Within r2SCAN+rVV10, a surface C atom (bonded to 3 H, and to C of the adsorbate; 1.7 Å below the adsorbate-free surface's top heavy atom) beside reacted acetic acid (turned into C3H7O2 (with CH3 from the slab, on Si)) on amorphous SiO2 with 4.1 Si-CH3 per nm² (coverage 0.69 per nm²) (remark: one small patch, and a learned potential made the glass; other products may be lower) is found to have a bond length C-H of 1.09 Å and a bond length C-C (to the adsorbate) of 1.52 Å.
Within r2SCAN+rVV10, a C atom (in C4HF6; bonded to H and 2 C, and to Ru of the surface) of reacted hexafluorobutadiene (turned into C4HF6 (with H from the slab, on Ru)) on Ru(0001), with a full layer of H in fcc hollows (coverage 0.99 per nm²) (remark: other products may be lower) is found to have a bond length C-H of 1.09 Å, a shortest bond length C-C of 1.46 Å, a longest bond length C-C of 1.52 Å, a bond length C-Ru (to the surface) of 2.25 Å and a height above the adsorbate-free surface's top heavy atom of 2.4 Å.